DFT results

GGA-PBEsol gives ordered Cs₀.₅Li₀.₅I (P4/nmm, tetragonal) a volume of 39.8 Å³ per atom. GGA-PBEsol predicts that CoNbSi (F-43m, cubic) has a bulk modulus of 210 GPa. HSE gives Ta2V3 (Fmmm) a volume of 15.2 Å³ per atom. GGA-PBEsol gives AlSiCN (P3m1, trigonal) (-1.6% uniaxial strain parallel to [11-20]) a volume of 10.3 Å³ per atom. MN12-SX predicts that germanane (GeH) (P-3m1, trigonal) (keeping the SiH lattice) has a computed band gap of 1.35 eV. r²SCAN gives ordered Mg₀.₅Zn₀.₅S₀.₇₅Te₀.₂₅ (P3m1, trigonal) (P = 4 GPa) a lowest optical phonon at the zone centre (negative if imaginary) of 33.63 cm⁻¹. GGA-PBEsol gives ScLaSe₂ (R-3m, rhombohedral) a resistivity times mean free path, ρλ (in the basal plane) of 14.13 10⁻¹⁶ Ω m² and a resistivity times mean free path, ρλ (along c) of 11.76 10⁻¹⁶ Ω m². GAM gives ordered Cd₀.₅Hg₀.₂₅Zn₀.₂₅Te (P-4m2, tetragonal) a formation energy of -0.28 eV per atom.